Computed values

Ba2SbTe (C2/m); r2SCAN; volume 42 A^3/atom
calcite-type aluminum orthoborate; r²SCAN0; formation enthalpy -3.0 eV per atom
orthorhombic TaCs5S4Cl2 (Pmmn); HSE06; magnetization M 0.0 μ_B/atom
(SOCl2)2(Cl2) (P-1); r²SCAN+rVV10; crystal density 2.04 g/cm³; energy above the convex hull of competing phases 15 meV/atom; cohesion energy 2.56 eV per atom
monoclinic Mn5K2Cl12 (C2/m); r²SCAN+U+rVV10; crystal density 2.52 g/cm³; energy above the convex hull of competing phases 29 meV/atom
hexagonal GaSr6N5 (P6_3/mcm); HSE06; formation enthalpy -0.6 eV per atom
antiperovskite Mg3AsN (Pm-3m); diffusion Monte Carlo on cohesion (with LDA's fixed nodes, against r²SCAN+rVV10); cohesive energy correction ΔE_coh from diffusion quantum Monte Carlo -0.27 eV per atom
AcTcGe (P4/nmm); r2SCAN; formation enthalpy -0.5 eV per atom
Tl2MgHfS4 (C2/c); HSE06; theoretical direct gap E_g^dir 1.69 eV
triclinic (C3H7ON)(CH4ON2)3 (P-1); r²SCAN+rVV10; crystal density 1.32 g/cm³; energy above the convex hull of competing phases 56 meV/atom; cohesion energy 4.25 eV per atom
rhombohedral SnSb2Te4 (R-3m); PBE; theoretical band gap E_g 0.3 eV
triclinic Li9Ge2 (P-1); r2SCAN; volume 16 A^3/atom
trigonal Hf3YN4 (P-3m1); r2SCAN; formation enthalpy -1.9 eV per atom
rhombohedral Sb2SeCl (R-3m); r²SCAN+rVV10; magnetization M 0.0 μ_B/atom
tetragonal TaTiGaO6 (P4_2nm); HSE06; theoretical direct gap E_g^dir 3.56 eV; crystal density 6.84 g/cm³; energy above the convex hull of competing phases 34 meV/atom
CaSiF6 (R-3m); r²SCAN0; volume 11 A^3/atom